tetragonal PbSrZr2O6 in P4/mmm | DFT (PBEsol) | volume: 14.2 Å³ per atom